Computed values

With rSCAN, we obtain for La₂NiHgO₆ (space group R3̄, rhombohedral) (remark: doubtful: it includes the strain energy of another functional's geometry) a formation energy from the elements of -2.2 eV per atom. Calculations on C6H8N2O4S (space group P21/m) with rev-vdW-DF2 (remark: doubtful: it includes the strain energy of another functional's geometry) yield a formation energy from the elements of -0.5 eV per atom.